First-principles data

Within HSE06 hybrid DFT, C_O with added F near the a-Al2O3/a-InGaZnO4 interface (6.3 Å into the amorphous InGaZnO4 from interface 2) (remark: one site in one model; one charge is only metastable; the glass itself may hold the carrier; includes a wider rearrangement of the stack; its depth differs with its charge; this method missed its lab check) is found to have a (+5/+4) charge transition level above the a-InGaZnO4 VBM of 3.03 eV.

The O atom (of those within 4 Å) whose 1s level changes most at an O vacancy (charge 0) in amorphous In-Ga-Zn-O (In:Ga:Zn = 3:1:1) was studied in LAK on r²SCAN geometries (remark: such values missed their lab check; a learned potential made the glass; some sites may ionize in a larger cell; some sites aren't minima in HSE06; some sites include a lasting rearrangement of the glass), where its ¹⁷O quadrupole coupling constant magnitude C_Q averaged over the 6 sites where the ¹⁷O bonds to 3 In equals 4.57 MHz, its unsigned ¹⁷O QCC (C_Q), avg. of the 4 O(3 In, 1 Ga) sites equals 2.39 MHz and its ⟨abs(C_Q)⟩ of ¹⁷O over 3 sites bonded to 1 In, 1 Ga and 2 Zn equals 2.68 MHz.

Within transition-state theory on HSE06-D3(BJ)//r²SCAN+rVV10 with a ωB97M-V cluster correction, the etch step (*Si)SiF3 + Br(g) → *Si• + SiBrF3(g) (Br• breaking the last Si-Si back bond; once the site has reacted with 2 F2) on Si(111) with a full layer of F, one on each top Si atom (1.15 nm² cell) (remark: r2SCAN+rVV10 missed its lab check on barriers; an adsorbed atom starts beneath the surface; its electronic state is in doubt; semilocal DFT tends to lower or remove radicals' barriers; without the halogen atom's spin-orbit coupling) is found to have a log10 of the reaction rate per free site (s⁻¹) from the gas at 1 Torr and 25 °C of -2.7, a log10 of the reaction rate per free site (s⁻¹) from the gas at 1 Torr and 250 °C of 0.1 and a log10 of the reaction rate per free site (s⁻¹) from the gas at 1 Torr and 600 °C of 1.7.

Within LAK on r²SCAN geometries, a Ga atom (bonded to 5 O; to 4 O without the defect; 2.38 Å from the defect) at interstitial H (charge -1; as a hydroxyl; nearest metals Ga at 2.4 Å, Ga at 2.7 Å, Ga at 2.7 Å, In at 2.7 Å and In at 2.8 Å) in amorphous In-Ga-Zn-O (In:Ga:Zn = 1:3:2) (remark: such values missed their lab check; a learned potential made the glass; metals trap two of the electrons, and in HSE06 such forms are almost never as stable as charge +1) is found to have a C_Q (e²qQ/h) of ⁷¹Ga of -12.2 MHz.

N_O with an additional F near the a-SiO2/a-InGaZnO4 interface, model 2 (3.5 Å into the amorphous InGaZnO4 from interface 1) was studied in TASK (remark: one site in one model; one charge is only metastable; the glass itself may hold the carrier; includes a wider rearrangement of the stack; an unsure charge correction; the same calculation in HSE06 missed its lab check), where its (+6/+4) charge transition level above the a-InGaZnO4 VBM equals -0.22 eV.

Within r2SCAN meta-GGA, an O atom (bonded to 3 In and 1 Ga; 3.05 Å from the defect) at an O vacancy with one H 2.7 Å away (charge -1; as H on metal; the missing O was bonded to 1 In and 3 Zn; the metals nearest to the vacant site are In at 1.4 Å, Zn at 2.2 Å, Zn at 2.4 Å, Zn at 3.0 Å and In at 3.2 Å) in InGaZnO4 with an amorphous structure (remark: such values missed their lab check; a learned potential made the glass; metals trap two of the electrons, and in HSE06 such forms are almost never as stable as charge +1; includes a lasting rearrangement of the glass) is found to have a ¹⁷O quadrupolar coupling constant C_Q of -2.66 MHz and an asymmetry η_Q of the quadrupole coupling tensor of 0.08.

gaseous TiMeCl2 (name: dichloro(methyl)titanium) was studied in binary-encounter-Bethe (BEB) theory on G0W0 levels//ωB97X-D3(BJ) (remark: not checked against measurements), where its total EI cross section (10 eV) equals 0.0426 Å², its total EI cross section (12 eV) equals 0.272 Å², its total EI cross section (15 eV) equals 2.13 Å², its total EI cross section (20 eV) equals 5.56 Å², its total EI cross section (30 eV) equals 9.93 Å² and its total EI cross section (50 eV) equals 13.2 Å².

Within r²SCAN+rVV10, the reaction In(CH3COO)* + F* + CH3COOH(g) → In(CH3COO)2* + HF(g) at a top In atom (originally bonded to 3 O and 3 F) on fluorinated (111) surface of cubic bixbyite In2O3, 3.4 F atoms/nm² (1.78 nm² cell) (remark: not checked against measurements; a state may be metastable) is found to have an energy change on ligand uptake of -0.12 eV.

The point defect B_In in InN (charge +1, 1 unpaired electron, B relaxed off the site) was studied in r2SCAN meta-GGA, where its interatomic distance from B to each of its 3 nearest N among the neighbours of B and of its original site equals 1.54 Å, its B–N stretching force constant for the 3 nearest N atoms among the neighbors of B and of its initial site equals 8.8 eV/Å², its distance r(B–N) to the 4th nearest N (counting atoms neighbouring B or its site before relaxation) equals 3.15 Å and its stretching constant k(B–N) for the 4th nearest N among atoms neighboring B or its starting site equals -0.4 eV/Å².

The etch step (*N)3SiF + HCl(g) → (*N)2SiClF + *NH (HCl breaking the Si-N back bond) on Si3N4 (amorphous, surface NH2: 4.3 nm⁻², surface NH: 4.3 nm⁻²) (at the Si that starts bonded to F at 1.61, N at 1.74, N at 1.74 and N at 1.75 Å, whose 1.74 Å bond breaks, 1.16 nm² cell) was studied in transition-state theory on RPBE//r²SCAN+rVV10 (remark: r2SCAN+rVV10 missed its lab check on barriers; a higher saddle may lie on the way; its edge-sharing tetrahedra may be unusually reactive; one patch of a glass that a learned potential made; one site of one small amorphous model; the saddle covers only a later part of the step; the surface is metastable, as it has a lower form), where its log10 of the reaction rate per free site in s⁻¹ from the gas phase at 1 Torr and 250 °C equals -16.1 and its log10 of the reaction rate per free site in s⁻¹ from the gas phase at 1 Torr and 600 °C equals -8.7.

a rutile (101) TiO2/SnO2 SL (3 and 1 cation planes in turn, stress-free, space group P21/c, the ideal rutile cell's axes, single domain at 0 K and fixed strain) was studied in DFT-LDA (remark: the same calculation in r2SCAN+rVV10 missed its lab check; the rutile cell can't hold a distortion that may lower it; functionals disagree on whether it's polar; undoped rutile TiO2 comes out much too soft), where its Tr(ε_static)/3 equals 91.1, its static permittivity ε_⊥ perpendicular to the layers equals 42.2, its ε_a(0) equals 107, its zero-frequency dielectric constant for E ∥ b equals 85.9 and its static permittivity ε_c equals 80.4.

Within LAK on r²SCAN geometries, an O atom (bonded to 3 In and 1 Zn; 3.50 Å from the defect) at an O vacancy holding one H (charge +1; as H on metal; the missing O was bonded to 4 In; nearest metals In at 2.1 Å, In at 2.2 Å, In at 2.4 Å, In at 2.8 Å and Zn at 3.7 Å) in amorphous In-Zn oxide (In:Zn = 2:1) (remark: such values missed their lab check; a learned potential made the glass; the structure isn't a minimum in HSE06; the sign means little, as η is near 1) is found to have a ¹⁷O quadrupolar coupling constant C_Q of 1.63 MHz.

NH4⁺-assisted cleavage by F⁻ of the Si–Ge bond in a SiH3-GeH3 cluster representing SiGe in water (3 further explicit waters, etchant at 1 mol/L, its parts already together, associative path) was studied in LC-ωPBE-D3(BJ)/SMD//B3LYP-D4 (remark: this method missed its lab check), where its product-complex free energy at 25 °C, referenced to the free reactants equals -14.4 kJ/mol.

Within TASK, a vacancy on the Si site with added H near the Si3N4/Si(001) interface (1.2 Å into the Si from interface 1) (remark: one site in one model; shallow levels aren't counted; includes a wider rearrangement of the stack) is found to have a stable charge q for E_V ≤ E_F ≤ E_C of Si of -1 e.

Ag on N's site in TaN in P-62m (rich limits set by the pure elements or spontaneous vacancies, ignoring other compounds) was studied in RPBE on r²SCAN geometries (remark: not checked against measurements; may not be converged with the cell's size), where its solution energy of Ag under Ta-rich conditions, relative to bulk Ag equals 7.52 eV and its solution energy of Ag under N-rich conditions, relative to bulk Ag equals 9.48 eV.

The Sb recoil in cubic AlSb in No. 216 (bonded to 4 Al, 144-atom cell at 0 K, kicked along [-0.2 -1 -0.57], 29° from pointing at a bonded neighbour, on a line that passes 1.3 Å from the Al atom 2.3 Å ahead, one trajectory after a recoil of 17.2 eV) was studied in r2SCAN meta-GGA (remark: not checked against measurements), where its max. PE over trajectory frames (perfect lattice taken as zero) equals 14.46 eV.

Within PBE0-D3(BJ)//ωB97X-D3(BJ), the gas-phase dissociative electron attachment e⁻ + WCl5(OtBu) → WCl4(OtBu)⁻ + Cl (remark: not checked against measurements) is found to have a reaction threshold energy from thermochemistry at 0 K of -0.21 eV.

Within PBEsol on HSE06 geometries, the point defect Mn_Ti in rutile (TiO2) (charge -1, spin 2, about D2h symmetry, nucleus: Ti with 6 O at 1.89 to 2.00 Å, 2.9 Å from the atom with the most spin, mean of 2 alike) (remark: not checked against measurements) is found to have a nuclear quadrupole coupling constant C_Q of ⁴⁷Ti of -18.6 MHz.

Within DD-PBE0 on HSE06 geometries, the Fe_Ga-Li_Ga complex in GaN (charge +1, spin 3, about Cs symmetry, nucleus: Ga with 4 N at 1.93 to 1.96 Å, 3.2 Å from the atom with the most spin, mean of 2 alike, the higher in isotropic coupling's size of 2 such) (remark: may be spin-contaminated; the isotropic part lacks core polarization) is found to have a ⁶⁹Ga isotropic hyperfine coupling of 12.8 MHz and an axial hyperfine coupling constant b of ⁶⁹Ga (with A∥ = a + 2b) of 1.57 MHz.

Within HSE06 hybrid DFT, the point defect Co_i in zinc-blende Si0.5Ge0.5 in No. 216 (an ordered alloy, charge 0, spin 3/2, about Td symmetry, nucleus: Si with 4 Ge at 2.40 Å, 9.9 Å from the atom with the most spin, mean of 12 alike) (remark: the isotropic part lacks core polarization) is found to have an isotropic part of the ²⁹Si hyperfine tensor of -1.29 MHz and an A_dip(²⁹Si) (A∥ = A_iso + 2A_dip) of -0.10 MHz.

Within rev-vdW-DF2//r²SCAN+rVV10, 4H-SiC(000-1)–H (one H per topmost C) after Br substitution at 3.1 sites per nm² (0.98 nm² cell) (remark: on the hexagonally stacked one of this polytype's two terraces; r2SCAN+rVV10 missed its lab check on level shifts) is found to have a vacuum-level shift ΔE_vac from the unmodified surface, with the slab-interior potential as reference of 1.09 eV.

Within r2SCAN meta-GGA, rs-ZnO with 25 cation% Li and 25 cation% Al (stress-free, one quasi-random Zn24Li12Al12O48 cell) (remark: the same calculation in r2SCAN+rVV10 missed its lab check) is found to have an energy relative to the wurtzite phase of 15.7 meV per formula unit.

an O vacancy near the interface of monoclinic ZrO2(001) on amorphous SiO2 (5.9 Å into the monoclinic ZrO2 from interface 2, at a site bonded to 3 Zr) was studied in TASK (remark: one site in one model; shallow levels aren't counted), where its lowest-energy charge state with the Fermi level at the valence-band maximum of monoclinic ZrO2 equals 2 e and its most stable charge state with the Fermi level at the conduction-band minimum of monoclinic ZrO2 equals -2 e.

Within r²SCAN + harmonic transition-state theory, a near-interface Si dangling bond with three Si back-bonds at HfSiO4/Si(001) (0.5 Å into the Si from interface 2, the lower (001) face of Si against HfSiO4, total charge -1, reaction: Si-H → H in one of that atom's back bonds) (remark: one path at one site in one model; a carrier stays in the bands, so the reacting atoms have another charge; only H's modes are counted; no tunnelling; the same calculation in HSE06 missed its lab check) is found to have a H/D KIE for the forward step at 125 °C of 1.7, a H/D KIE for the forward step at 400 °C of 1.5, a kinetic isotope effect on the reverse rate constant, k_H/k_D, at 125 °C of 1.4 and a kinetic isotope effect on the reverse rate constant, k_H/k_D, at 400 °C of 1.4.